Crystal; Space group; System; Method; Result
orthorhombic nickel monogermanide(100) surface; Pnma; 10.6 Å thick; DFT-PBEsol; N(E) within ~0.2 eV of EF 0.451 states/eV per atom
NbMoSe4; Cm; freestanding sheet, number of layers: 1; rev-vdW-DF2; N(E) within ~0.2 eV of EF 0.693 states/eV per atom
WMo2(001) surface; Cmcm; 4.4 Å thick; DFT-PBEsol; N(E) within ~0.2 eV of EF 0.994 states/eV per atom
Li3Cd; Fm-3m; -; r²SCAN+D3(BJ); "N(E) within ~0.2 eV of EF 0.411 states/eV per atom; average Fermi velocity 8.499 10⁵ m/s"